Crystal & Space group & System & Method & Remark & Result \\
\hline
VNbNa₂S₄ & P6̄m2, hexagonal & neutral vacancy on the sulfur sublattice (3-fold site), 32-atom simulation cell & r²SCAN & doubtful: the moment doesn't fit the electron count, so bands are partly filled on this k-mesh & net spin moment of the cell 4.75 μB; largest spin moment on one atom 1.884 μB \\
Nb₂C & P3̄m1, trigonal & (112̄0) slab, slab thickness = 4.7 Å & SevenNet-0 (machine-learned potential) & - & surface energy 2.70 J/m2 \\
BaPdAg2 & R-3m & (11-20) surface, 9.3 Å film & LDA & - & surface energy 1.12 J/m2 \\
In₃AlPt₄Ta₄ & P4̄3m, cubic & - & r2SCAN+SOC & - & volume 19.6 Å³/atom \\